Calculated properties

Q: What does DFT (PBEsol) give for TiPdSi (No. 129) (remark: doubtful: the cell is unstable against strain in DFT)?
A: The elastic constant C11 is 163.9 GPa, the elastic constant C12 is 161.5 GPa, the elastic constant C13 is 117.2 GPa, the elastic constant C33 is 318.9 GPa and the elastic constant C44 is -138.9 GPa.

Q: What does PET-OMAD-S (machine-learned potential) give for BaTiIrGa (No. 216)?
A: The elastic constant C11 is 126.7 GPa, the elastic constant C12 is 88.49 GPa and the elastic constant C44 is -22.85 GPa.

Q: What does r2SCAN meta-GGA give for V2CrFe9 (No. 123) (remark: doubtful: the cell is unstable against strain in DFT)?
A: The elastic constant C11 is 104.9 GPa, the elastic constant C12 is 260.8 GPa, the elastic constant C13 is 149.7 GPa, the elastic constant C33 is 85.40 GPa and the elastic constant C44 is 23.88 GPa.

Q: What does MACE-MPA-0 (machine-learned potential) give for PtCuGaCd (F-43m)?
A: The elastic constant C11 is 102.8 GPa, the elastic constant C12 is 118.9 GPa and the elastic constant C44 is -6.72 GPa.

Q: What does PET-OMAD-S (machine-learned potential) give for Hf2MoGa2 (No. 127)?
A: The elastic constant C11 is 158.6 GPa, the elastic constant C12 is 189.9 GPa, the elastic constant C13 is 112.0 GPa, the elastic constant C33 is 174.7 GPa and the elastic constant C44 is 97.92 GPa.

Task: estimate the r2SCAN meta-GGA result for MoAl2 (No. 139) (remark: doubtful: the cell is unstable against strain in DFT).
Answer: elastic constant C11 108.6 GPa, elastic constant C12 229.2 GPa, elastic constant C13 114.0 GPa, elastic constant C33 230.1 GPa and elastic constant C44 87.51 GPa

Q: What does SevenNet-l3i5 (machine-learned potential) give for PdNi4In (No. 187)?
A: The elastic constant C11 is 142.8 GPa, the elastic constant C12 is 194.6 GPa, the elastic constant C13 is 59.51 GPa, the elastic constant C33 is 267.8 GPa and the elastic constant C44 is 4.42 GPa.

Q: What does r2SCAN meta-GGA give for BeAl2P2 (P63/mmc) (remark: doubtful: the cell is unstable against strain in DFT)?
A: The elastic constant C11 is 8.04 GPa, the elastic constant C12 is 198.8 GPa, the elastic constant C13 is 33.07 GPa, the elastic constant C33 is 198.0 GPa and the elastic constant C44 is 9.51 GPa.

Q: What does MACE-MPA-0 (machine-learned potential) give for Sc2MoS (No. 166)?
A: The elastic constant C11 is 147.8 GPa, the elastic constant C12 is 62.84 GPa, the elastic constant C13 is 59.13 GPa, the elastic constant C33 is 151.6 GPa and the elastic constant C44 is 10.23 GPa.

Q: What does DFT (PBEsol) give for NaBrF2 (No. 166) (remark: doubtful: the cell is unstable against strain in DFT)?
A: The elastic constant C11 is 38.20 GPa, the elastic constant C12 is 13.98 GPa, the elastic constant C13 is 21.06 GPa, the elastic constant C33 is 71.69 GPa and the elastic constant C44 is -5.70 GPa.

Task: estimate the PET-OMat-S (machine-learned potential) result for Mn5Fe2Pd7 (P4/mmm) (remark: not the ground state).
Answer: elastic constant C11 123.7 GPa, elastic constant C12 149.1 GPa, elastic constant C13 99.95 GPa, elastic constant C33 176.8 GPa and elastic constant C44 69.73 GPa

Task: estimate the MACE-MPA-0+D3(BJ) (machine-learned potential) result for LaAgSeTe (No. 166).
Answer: elastic constant C11 69.84 GPa, elastic constant C12 49.70 GPa, elastic constant C13 35.62 GPa, elastic constant C33 60.53 GPa and elastic constant C44 -96.47 GPa

Q: What does PET-OMat-S (machine-learned potential) give for RuCu3Co5 (No. 119)?
A: The elastic constant C11 is 94.10 GPa, the elastic constant C12 is 204.8 GPa, the elastic constant C13 is 100.9 GPa, the elastic constant C33 is 156.2 GPa and the elastic constant C44 is 45.48 GPa.

Q: What does PET-MAD-S 1.6 (machine-learned potential) give for CaCd5As4 (P-3m1)?
A: The elastic constant C11 is 85.59 GPa, the elastic constant C12 is 53.13 GPa, the elastic constant C13 is 32.40 GPa, the elastic constant C33 is 88.25 GPa and the elastic constant C44 is 7.17 GPa.

Task: estimate the PET-MAD-S 1.6 (machine-learned potential) result for PoCl2 (P4/mmm) (started as P4/mmm).
Answer: elastic constant C11 94.21 GPa, elastic constant C12 19.44 GPa, elastic constant C13 35.93 GPa, elastic constant C33 101.4 GPa and elastic constant C44 -8.86 GPa

Task: estimate the DFT-LDA result for AgIrS2 (No. 164) (on the lattice of NaIrS2).
Answer: elastic constant C11 169.2 GPa, elastic constant C12 77.04 GPa, elastic constant C13 78.78 GPa, elastic constant C33 94.09 GPa and elastic constant C44 -11.04 GPa

Q: What does MACE-MPA-0 (machine-learned potential) give for CrMoN2 (P4/mmm)?
A: The elastic constant C11 is 242.8 GPa, the elastic constant C12 is 264.0 GPa, the elastic constant C13 is 72.26 GPa, the elastic constant C33 is 439.9 GPa and the elastic constant C44 is -9.89 GPa.

Q: What does PET-OMAD-S (machine-learned potential) give for CaLiSb2 (No. 139) (remark: doubtful: it relaxed to a cell whose proportions differ from the given one's by over 8%)?
A: The elastic constant C11 is 39.86 GPa, the elastic constant C12 is 68.71 GPa, the elastic constant C13 is 29.03 GPa, the elastic constant C33 is 26.05 GPa and the elastic constant C44 is 20.14 GPa.

Q: What does DFT-LDA give for ScSiSe3 (No. 162) (on the lattice of ScSiTe3)?
A: The elastic constant C11 is 64.39 GPa, the elastic constant C12 is 7.60 GPa, the elastic constant C13 is -4.77 GPa, the elastic constant C33 is -3.31 GPa and the elastic constant C44 is 3.54 GPa.

Q: What does DFT (PBEsol) give for Fe2NiB3 (R32) (remark: doubtful: the cell is unstable against strain in DFT)?
A: The elastic constant C11 is 282.0 GPa, the elastic constant C12 is 288.8 GPa, the elastic constant C13 is 240.7 GPa, the elastic constant C33 is 521.6 GPa and the elastic constant C44 is 196.1 GPa.

Q: What does PET-OMAD-S (machine-learned potential) give for ZnAl2B6 (No. 191) (on the lattice of MgAl2B6)?
A: The elastic constant C11 is 507.8 GPa, the elastic constant C12 is 68.47 GPa, the elastic constant C13 is -4.51 GPa, the elastic constant C33 is 334.2 GPa and the elastic constant C44 is -2.49 GPa.

Task: estimate the PET-MAD-S 1.6 (machine-learned potential) result for CsAgPtF6 (No. 149) (on the lattice of RbAgPtF6).
Answer: elastic constant C11 -20.23 GPa, elastic constant C12 119.9 GPa, elastic constant C13 31.62 GPa, elastic constant C33 28.06 GPa and elastic constant C44 14.00 GPa

Q: What does r2SCAN meta-GGA give for Mg3Co4Ga (No. 123) (on the lattice of Mg3Rh4Ga) (remark: doubtful)?
A: The elastic constant C11 is -11.05 GPa, the elastic constant C12 is 4.04 GPa, the elastic constant C13 is 42.39 GPa, the elastic constant C33 is 125.1 GPa and the elastic constant C44 is 79.62 GPa.

Q: What does PET-OMAD-S (machine-learned potential) give for Cd4Ag4Bi3Sb (No. 107) (on the lattice of Mg4Ag4Bi3Sb)?
A: The elastic constant C11 is 86.54 GPa, the elastic constant C12 is 51.33 GPa, the elastic constant C13 is 62.36 GPa, the elastic constant C33 is 110.5 GPa and the elastic constant C44 is -9.40 GPa.